Simulation summary

crystal  symmetry  case  method  remark  result
SnCa2Ba(110)  Cmcm, no. 63  d_slab = 9.5 Å  HSE06 hybrid DFT  doubtful: it includes the strain energy of another functional's geometry  surface energy 0.67 J/m²
AlHf2N(11-20)  R-3m, no. 166  d_slab = 7.9 Å  DFT (PBEsol)  -  density of states within about 0.2 eV of the Fermi level 0.523 states/eV per atom
TaNbW2Se8  P3m1  neutral Se vacancy (site 2 of 8), 36-atom cell  GFN1-xTB (tight binding)  -  density of states within about 0.4 eV of the Fermi level 0.565 states/eV per atom
WRuCuNi  Pmmm  -  DFT-LDA  doubtful: it includes the strain energy of another functional's geometry  energy of mixing from WRuNi2 and WRuCu2 in the P4/mmm structure 5.990 meV/atom
Ba2Au5Ge3  P-4m2  neutral Au-on-Ge antisite (4-fold site), 30-atom cell, from the pure elements  DFT (PBEsol)  -  formation energy -0.26 eV
Pt2Te2Se5S3  P1, no. 1  -  r2SCAN+D3(BJ)  -  formation energy -0.16 eV per atom
MoVTi3C5  Cm, no. 8  -  optB88-vdW  doubtful: it includes the strain energy of another functional's geometry  energy of mixing from Ti3V2C5 and Ti3Mo2C5 in the C2/m structure -3.458 meV/atom
InZn2AgSr(100)  Imm2, no. 44  d_slab = 8.6 Å  r2SCAN meta-GGA  -  mean distance to the nearest neighbour 2.743 Å; distance between the film's outermost nuclei 6.629 Å; shortest distance between two atoms 2.528 Å